Q: What does ωB97M-V//ωB97X-D3(BJ) give for the loss of Cl⁻ from Mo(CF3)Cl5 on gas-phase electron attachment to leave neutral Mo(CF3)Cl4 (remark: not checked against measurements)?
A: The minimum energy thermochemically required for the reaction at 0 K is -2.34 eV.

Q: What does ωB97M-V//ωB97X-D3(BJ) give for gaseous MnO2F (name: fluorodioxomanganese) (remark: the singlet is spin-contaminated, so the true gap is probably about twice this; a ground state's spin is unsure)?
A: The electronic energy of the singlet state with respect to the triplet state is 0.29 eV.

Q: What does r2SCAN+rVV10 give for a freestanding (001)-oriented HfO2 thin film 6 cation layers thick, cut from the ferroelectric orthorhombic Pca2_1 phase (polar c axis, bare surfaces, positive and negative faces defined by the polarization before relaxation) (remark: not checked against measurements; the film left that phase as it relaxed, and what it became depends on the search)?
A: The CN_eff (cation layer 1 from the polarization's positive face) is 4.9, the CN_eff (cation layer 2 from the polarization's positive face) is 6.4, the CN_eff (cation layer 3 from the polarization's positive face) is 6.6, the CN_eff (cation layer 4 from the polarization's positive face) is 6.6, the CN_eff (cation layer 5 from the polarization's positive face) is 6.4 and the CN_eff (cation layer 6 from the polarization's positive face) is 4.9.

Q: What does GGA-PBEsol give for Pt on Al's site in RuAl in Pm-3m (remark: not checked against measurements)?
A: The relative formation energy of Pt (most stable site = 0) under extreme Ru-rich conditions, at which a native defect forms at no energy cost is 0.97 eV, the relative formation energy of Pt (most stable site = 0) under extreme Al-rich conditions, at which a native defect forms at no energy cost is 3.24 eV and the E_f − E_f,min for Pt sites at mid-range chemical potentials is 2.10 eV.